Relaxed structures from a DFT study of these cases:
- Sc in place of one Zr atom 1.1 Å below the Si-terminated ZrSi2(021) surface; axes c < a < b
- Sc in place of one Zr atom 4.3 Å below the Si-terminated ZrSi2(021) surface; axes c < a < b
- Sc in place of one Zr atom 4.6 Å below the Si-terminated ZrSi2(021) surface; axes c < a < b

They can include metastable forms, forms that only their symmetry keeps from distorting, and reference structures, such as a clean host or a free molecule. Many lattices were held, and may come from another functional. Learned potentials proposed many of the starting structures, and made any amorphous part.

A slab (1 Sc, 32 Si and 15 Zr atoms), relaxed in rev-vdW-DF2 with the first 16 atoms held:
48
Lattice="8.4584 0 0 -1.6152 7.2137 0 0 0 25.7" pbc="T T F"
Si 7.926 1.775 5.5
Si 7.119 5.381 5.5
Si 4.59 1.028 5.852
Si 3.782 4.634 5.852
Zr 1.922 0.43 6.544
Zr 1.115 4.037 6.544
Zr 6.049 3.248 6.8
Zr 5.241 6.855 6.8
Si 3.381 2.651 7.493
Si 2.574 6.258 7.493
Si 0.045 1.904 7.844
Si -0.763 5.511 7.844
Si 6.331 1.417 8.789
Si 5.524 5.024 8.789
Si 2.995 0.67 9.141
Si 2.187 4.277 9.141
Zr 0.325 0.072 9.84
Zr -0.484 3.681 9.84
Zr 4.459 2.893 10.142
Zr 3.649 6.501 10.144
Si 1.796 2.298 10.797
Si 0.99 5.905 10.799
Si 6.898 1.547 11.132
Si 6.088 5.154 11.131
Si 4.756 1.068 12.133
Si 3.949 4.675 12.136
Si 1.398 0.313 12.451
Si 0.586 3.925 12.453
Zr 6.388 3.327 13.113
Zr 5.586 6.939 13.11
Zr 2.865 2.541 13.411
Zr 2.062 6.149 13.424
Si 0.205 1.947 14.095
Si -0.61 5.549 14.092
Si 5.386 1.209 14.487
Si 4.585 4.825 14.488
Si 3.208 0.742 15.421
Si 2.412 4.318 15.419
Si 7.437 3.552 15.808
Si 6.634 7.185 15.802
Zr 4.719 2.961 16.44
Zr 3.929 6.568 16.427
Zr 0.495 5.798 16.67
Sc 1.272 2.186 16.773
Si 7.12 1.592 17.298
Si 6.334 5.216 17.283
Si 3.46 0.769 17.744
Si 2.644 4.4 17.74

A slab (1 Sc, 32 Si and 15 Zr atoms), relaxed in rev-vdW-DF2 with the first 16 atoms held:
48
Lattice="8.4584 0 0 -1.6152 7.2137 0 0 0 25.7" pbc="T T F"
Si 7.926 1.775 5.5
Si 7.119 5.381 5.5
Si 4.59 1.028 5.852
Si 3.782 4.634 5.852
Zr 1.922 0.43 6.544
Zr 1.115 4.037 6.544
Zr 6.049 3.248 6.8
Zr 5.241 6.855 6.8
Si 3.381 2.651 7.493
Si 2.574 6.258 7.493
Si 0.045 1.904 7.844
Si -0.763 5.511 7.844
Si 6.331 1.417 8.789
Si 5.524 5.024 8.789
Si 2.995 0.67 9.141
Si 2.187 4.277 9.141
Zr 0.327 0.074 9.841
Zr -0.483 3.678 9.845
Zr 4.46 2.893 10.141
Zr 3.654 6.5 10.141
Si 1.804 2.299 10.808
Si 0.989 5.904 10.8
Si 6.894 1.541 11.134
Si 6.088 5.158 11.135
Si 4.75 1.074 12.137
Si 3.949 4.666 12.138
Si 1.4 0.32 12.456
Si 0.591 3.916 12.46
Zr 6.386 3.325 13.113
Zr 5.578 6.936 13.121
Sc 2.879 2.542 13.421
Zr 2.063 6.146 13.413
Si 0.212 1.943 14.085
Si -0.612 5.547 14.079
Si 5.371 1.211 14.494
Si 4.57 4.812 14.495
Si 3.207 0.73 15.404
Si 2.408 4.322 15.405
Si 7.421 3.562 15.805
Si 6.614 7.164 15.81
Zr 4.712 2.956 16.469
Zr 3.908 6.562 16.463
Zr 1.282 2.183 16.665
Zr 0.474 5.788 16.663
Si 7.131 1.597 17.309
Si 6.323 5.2 17.314
Si 3.433 0.761 17.743
Si 2.622 4.389 17.744

A slab (1 Sc, 32 Si and 15 Zr atoms), relaxed in rev-vdW-DF2 with the first 16 atoms held:
48
Lattice="8.4584 0 0 -1.6152 7.2137 0 0 0 25.7" pbc="T T F"
Si 7.926 1.775 5.5
Si 7.119 5.381 5.5
Si 4.59 1.028 5.852
Si 3.782 4.634 5.852
Zr 1.922 0.43 6.544
Zr 1.115 4.037 6.544
Zr 6.049 3.248 6.8
Zr 5.241 6.855 6.8
Si 3.381 2.651 7.493
Si 2.574 6.258 7.493
Si 0.045 1.904 7.844
Si -0.763 5.511 7.844
Si 6.331 1.417 8.789
Si 5.524 5.024 8.789
Si 2.995 0.67 9.141
Si 2.187 4.277 9.141
Zr 0.32 0.072 9.836
Zr -0.484 3.679 9.837
Zr 4.461 2.892 10.137
Zr 3.65 6.499 10.141
Si 1.798 2.297 10.796
Si 0.988 5.904 10.794
Si 6.899 1.556 11.136
Si 6.096 5.145 11.136
Si 4.777 1.075 12.146
Si 3.972 4.673 12.146
Si 1.39 0.312 12.455
Si 0.569 3.917 12.454
Sc 6.371 3.322 13.109
Zr 5.571 6.932 13.114
Zr 2.866 2.538 13.409
Zr 2.059 6.143 13.403
Si 0.188 1.945 14.072
Si -0.62 5.534 14.076
Si 5.397 1.22 14.506
Si 4.593 4.81 14.505
Si 3.217 0.718 15.397
Si 2.409 4.332 15.398
Si 7.41 3.556 15.815
Si 6.604 7.163 15.808
Zr 4.706 2.951 16.467
Zr 3.897 6.559 16.466
Zr 1.273 2.183 16.647
Zr 0.463 5.784 16.65
Si 7.128 1.588 17.321
Si 6.314 5.204 17.323
Si 3.416 0.765 17.736
Si 2.609 4.375 17.737
